Simulation summary

Task: estimate the DFT (PBEsol) result for the (110) surface of orthorhombic In₄CuAg in Cmme, #67 (4.7 Å film).
Answer: surface energy σ 0.73 J m⁻²

Task: estimate the WC result for the (0001) surface of MnCo2 in P-3m1 (5.9 Å film) (remark: doubtful: it includes the strain energy of another functional's geometry).
Answer: surface energy σ 2.50 J m⁻²

Q: What does DFT (PBE) give for the (010) surface of monoclinic SnBaS₂ in P2₁/c, #14 (6.0 Å film) (remark: doubtful: it includes the strain energy of another functional's geometry)?
A: The surface energy σ is 0.16 J m⁻².

Task: estimate the WC result for the (001) surface of monoclinic PtFeSi₂ in P2₁, #4 (14.1 Å film) (remark: doubtful: it includes the strain energy of another functional's geometry).
Answer: surface energy σ 1.99 J m⁻²

Q: What does RPBE give for the (100) surface of tetragonal HfO₂ in P4₂/nmc, #137 (9.0 Å film) (remark: doubtful: it includes the strain energy of another functional's geometry)?
A: The surface energy σ is 1.23 J m⁻².

Q: What does DFT (PBE) give for the (112̄0) surface of hexagonal CuSrP in P6₃/mmc, #194 (4.1 Å film)?
A: The surface energy σ is 0.82 J m⁻².

Q: What does SevenNet-0 (machine-learned potential) give for the (001) surface of CoB in Pnma (5.8 Å film)?
A: The surface energy σ is 2.69 J m⁻².

Q: What does DFT (PBEsol) give for the (100) surface of tetragonal MnYSi in P4/nmm, #129 (9.7 Å film)?
A: The surface energy σ is 1.84 J m⁻².

Q: What does rev-vdW-DF2 give for the (100) surface of monoclinic Ti₂BC in P2₁/m, #11 (8.7 Å film) (remark: doubtful: it includes the strain energy of another functional's geometry)?
A: The surface energy σ is 1.95 J m⁻².

Q: What does SevenNet-l3i5 (machine-learned potential) give for the (11-20) surface of CuPt-ordered In2AsSb in R3m (8.9 Å film)?
A: The surface energy σ is 0.30 J m⁻².

Q: What does DFT (PBEsol) give for the (001) surface of tetragonal NbS₂ in P4₂/mnm, #136 (8.2 Å film)?
A: The surface energy σ is 0.94 J m⁻².

Q: What does DFT (PBE) give for the (112̄0) surface of rhombohedral CrAgS₂ in R3m, #160 (3.5 Å film) (remark: doubtful: it includes the strain energy of another functional's geometry)?
A: The surface energy σ is 0.45 J m⁻².

Q: What does DFT (PBE) give for the (112̄0) surface of rhombohedral ZrHfCN in R3m, #160 (4.9 Å film) (remark: doubtful: it includes the strain energy of another functional's geometry)?
A: The surface energy σ is 3.26 J m⁻².

Experimentally, Ta (Im-3m) has a mean surface energy of 2.5 J/m² (at the melting point).
Q: What does EAM (force field) give for the (110) surface of bcc Ta (9.4 Å film)?
A: The surface energy σ is 1.97 J m⁻².

Q: What does DFT-LDA give for the (010) surface of monoclinic Ga₂AlLi₃S₃Se₃ in Cm, #8 (5.5 Å film) (remark: doubtful: it includes the strain energy of another functional's geometry)?
A: The surface energy σ is 0.62 J m⁻².

Task: estimate the r2SCAN+rVV10 result for the (100) surface of tetragonal CoYSrO₄ in I4mm, #107 (5.5 Å film) (remark: doubtful: it includes the strain energy of another functional's geometry).
Answer: surface energy σ 1.80 J m⁻²